DFT results

When the TS3 structure on the aqueous-phase pathway for Sc–N scission of Sc(OH)F(H2O)-NHSc(OH)2(H2O) (a molecular model of ScN) by the HF2⁻ anion (3 further explicit waters, etchant at 1 mol/L, a path on which the metal first binds the new group; at this point: Sc-N breaks and H transfer) is calculated with ωB97M-V/SMD//B3LYP-D4, the Sc-N Wiberg bond order (bond to the leaving group) is 0.20, the intrinsic atomic orbital charge on the central Sc is 1.40 e and the intrinsic atomic orbital charge on the leaving N is -0.97 e.